HSE06 predicts that V_O with added S near the a-SiO2/a-InGaZnO4 interface (in the amorphous InGaZnO4, 1.2 Å away from interface 2) (remark: one site in one model; not checked against measurements) has a sulfur binding energy (positive when bound, relative to the free atom) for a charge-conserving reaction at q = 0 of 4.72 eV and an energy required to remove the S atom to a free atom, with the Fermi level at the CBM of amorphous InGaZnO4 of 4.72 eV.